Simulation summary

Compound & Space group & Theory & Remark & Enthalpy of formation [eV per atom] \\
\hline
MgCd₂S₃ (magnesium cadmium sulfide) & P3m1, no. 156 & r2SCAN & - & -1.1 \\
GaAl₄Sb₃As₂ & R3m, no. 160 & MACE-MPA-0 (machine-learned potential) & - & -0.2 \\
Ni-Rh-Zr compound Ni₃RhZr₈ & P422, no. 89 & r2SCAN & - & -0.4 \\
SrCu₂Te₂ (strontium copper telluride) & I4/mmm, no. 139 & PET-MAD-S 1.6 (machine-learned potential) & - & -0.8 \\
Sc-Pt-Cu compound ScPt₂Cu & I4/mmm, no. 139 & AM05 & doubtful: it includes the strain energy of another functional's geometry & -0.8 \\
Hf₂SnS₄Se₂ & P3m1, no. 156 & LDA & doubtful: it includes the strain energy of another functional's geometry & -1.2 \\
Mg₂CdHgZnTe₅ & Cm, no. 8 & PBEsol & - & -0.5 \\
KCu₃Se₂ (potassium copper selenide) & P3̄m1, no. 164 & r2SCAN & - & -0.5 \\
Ba₃SrCu₄Sb₄ (barium strontium copper antimonide) & C2/m, no. 12 & HSE06 & - & -0.9 \\
ZrSn₃S₈ (zirconium tin sulfide) & R3̄m, no. 166 & rVV10 & - & -0.7 \\
Sn₂Te₅ (tin telluride) & C2/m, no. 12 & r2SCAN & - & -0.1 \\
Tl₃In₂P₃S₃ & Pmm2, no. 25 & r2SCAN & - & -0.2 \\
AuAl₃As₂Se₂ & P4̄m2, no. 115 & PBEsol & - & -0.4 \\
Cu₆Zn₂N (copper zinc nitride) & Fm3̄m, no. 225 & HSE06 & - & 0.2 \\
cubic dititanium carbide & - & LDA & doubtful: it includes the strain energy of another functional's geometry & -0.7 \\
Li₂SiSe₃ & Imm2, no. 44 & PBEsol & - & -0.8 \\
In₃Al₃N₅Sb & Cm, no. 8 & HSE06 & doubtful: it includes the strain energy of another functional's geometry & -0.4 \\
Ga₅N₃P₂ & R3m, no. 160 & TM & doubtful: it includes the strain energy of another functional's geometry & -0.2 \\
KRhS2 & R-3m & HSE06 & - & -0.7 \\
Ti-Nb-Al compound TiNb₂Al₉ & Fmmm, no. 69 & r2SCAN & - & -0.5 \\
Y₃ScS₆ (yttrium scandium sulfide) & Cm, no. 8 & LDA & doubtful: it includes the strain energy of another functional's geometry & -2.1 \\
SrTaO₃ (strontium tantalum oxide) & Imma, no. 74 & PBEsol & - & -3.0 \\
YHSe₂ & Pmn2₁, no. 31 & rVV10 & - & -1.2 \\
CuSnAs₂ (copper tin arsenide) & I4̄2d, no. 122 & revTPSS & doubtful: it includes the strain energy of another functional's geometry & 0.1 \\
MgBe₂P₂ (magnesium beryllium phosphide) & P3̄m1, no. 164 & PET-OMat-S (machine-learned potential) & - & -0.5 \\
V10CuAg & C2/m & rMS-RPBEl & doubtful: it includes the strain energy of another functional's geometry & 0.1 \\
Zn5S3Se2 & I-4m2 & r2SCAN & - & -0.9 \\
AlGaNAs & Pmc2₁, no. 26 & optB88-vdW & doubtful: it includes the strain energy of another functional's geometry & -0.5 \\
Ca-Cu compound Ca₂Cu₃ & Immm, no. 71 & BEEF-vdW & doubtful: it includes the strain energy of another functional's geometry & -0.1 \\
AgCuHgSiTe₄ & I4̄, no. 82 & r2SCAN & - & -0.1 \\
In5Ga2P3Sb4 & R3m & PET-MAD-S 1.6 (machine-learned potential) & - & -0.2 \\
Ba-Sr-Ir-Ga compound BaSrIrGa & R3m, no. 160 & HSE06 & - & -0.4 \\